Compound, System, Theory, Remark, Result
non-crystalline In-Zn oxide of metal composition In:Zn = 1:5, "Zn atom (bonded to 4 O; 3.69 Å from the defect) at an O vacancy holding one H (charge +1; as H on metal; the missing O was bonded to 4 Zn; nearest metals Zn at 1.9 Å, Zn at 2.0 Å, Zn at 2.0 Å, Zn at 2.6 Å and In at 3.0 Å)", HSE06 on r²SCAN geometries, such values missed their lab check; a learned potential made the glass, quadrupole coupling C_Q of ⁶⁷Zn -39.7 MHz
hydrogen interstitial defect in amorphous In-Sn-Zn oxide of metal composition In:Sn:Zn = 4:1:1, "charge +1, as a hydroxyl whose O is bonded to Sn at 2.05 Å, In at 2.42 Å, with the next O 1.63 Å from H", r2SCAN, a learned potential made the glass; this method's wavenumbers just missed their lab check, harmonic O-H stretch wavenumber 3138 cm-1; O-H bond length 0.993 Å; Bader charge of H 0.61 e